a-InGaZnO4 (cooling rate 3 K/ps), O atom (neighbours Ga at 1.86 Å (which has 4 O), Ga at 1.88 Å (4 O), Ga at 1.88 Å (4 O)), no defects, quench #3
functional: HSE06 ΔSCF on r²SCAN geometries
remark: not checked against measurements; a learned potential made the glass
core-level O 1s binding-energy shift (relative to its element's mean in the defect-free film): 0.99 eV

Ge, single vacancy paired with a single vacancy, at the measured lattice, charge -2, spin 1, about C2h symmetry, nucleus: Ge with 4 Ge at 2.45 to 2.46 Å, 6.71 Å from the atom with the most spin, mean of 2 alike
functional: PBEsol on HSE06 geometries
remark: the ground state is unsure; probably depends on the cell's size
net spin on the atom (in its Voronoi cell): 0.011 electrons

F-terminated Si(100)-(2×1) (one F per dimer atom), etch step (*Si)2(*SiF)SiF + F2(g) → (*Si)2SiF2 + *SiF2 (F2 breaking the Si-Si dimer bond; biaxially strained by -2%), cell area 1.14 nm²
functional: HSE06-D3(BJ)//r²SCAN+rVV10
remark: not checked against measurements
reaction energy (from the separated reactants to the product): -8.09 eV

w-AlN:B with B at 12.5% of cation sites, σ = 0, single SQS configuration, Al42B6N48
functional: r²SCAN+rVV10
remark: this method missed its lab check
electromechanical coupling kt²: 4.5 %